With PBEsol on HSE06 geometries, we obtain for an In vacancy with added H (charge 0; 1.7 Å into the amorphous In3GaZn2O8 from the interface; nearest its centre are H at 0.6 Å, O at 1.4 Å and O at 1.6 Å) in a stack of non-crystalline Al$_2$O$_3$ layer over a non-crystalline In$_3$GaZn$_2$O$_8$ underlayer (remark: atoms' shifts narrowly missed their lab check; one small model of the interface) an initial-state O 1s BE with the defect minus that without it, for one atom 1.4 Å from the defect center of 0.60 eV, an initial-state O 1s BE with the defect minus that without it, for one atom 1.6 Å from the defect center of 1.68 eV, an initial-state O 1s BE with the defect minus that without it, for one atom 2.1 Å from the defect center of 0.94 eV, an initial-state O 1s BE with the defect minus that without it, for one atom 2.5 Å from the defect center of -0.81 eV, an initial-state O 1s BE with the defect minus that without it, for one atom 2.6 Å from the defect center of -0.60 eV and an initial-state In 3d BE with the defect minus that without it, for one atom 2.7 Å from the defect center of -0.03 eV. With PBEsol on HSE06 geometries, we obtain for an O dangling bond (backed by one Si) (charge -1; 5.4 Å into the amorphous SiO2 from the interface; nearest its centre are O at 0.0 Å, Si at 1.5 Å and O at 2.7 Å) in a stack of SiO$_2$/Si(001) stack compressed biaxially by 1.5% (remark: atoms' shifts narrowly missed their lab check; one small model of the interface) an initial-state O 1s BE with the defect minus that without it, for one atom 3.8 Å from the defect center of -0.67 eV, a defect-induced initial-state O 1s binding-energy shift for one atom 4.0 Å from the defect center (lower-valued of 2 site types at that distance) of -0.74 eV and an initial-state O 1s core-level shift (CLS) in binding energy due to the defect for a single atom at 4.0 Å from its centre (higher in value of 2 inequivalent sites there) of -0.54 eV.